DFT results

amorphous Al2O3 on amorphous InGa3Zn2O8, Sn on Ga's site with added H (charge +2; 0.6 Å into the amorphous InGa3Zn2O8 from the interface; nearest its centre are O at 0.9 Å, Sn at 1.3 Å and H at 1.3 Å) in a stack / PBEsol on HSE06 geometries (remark: atoms' shifts narrowly missed their lab check; one small model of the interface; includes a wider rearrangement of the stack; an unsure alignment) / initial-state Ga 2p binding-energy shift caused by the defect (one atom 3.8 Å from the defect's centre): 0.49 eV / initial-state O 1s binding-energy shift caused by the defect (one atom 3.9 Å from the defect's centre): -0.13 eV / initial-state Ga 2p binding-energy shift caused by the defect (one atom 4.0 Å from the defect's centre): -0.20 eV / initial-state O 1s binding-energy shift caused by the defect (one atom 4.1 Å from the defect's centre): 0.77 eV / initial-state Ga 2p binding-energy shift caused by the defect (one atom 4.2 Å from the defect's centre): 0.80 eV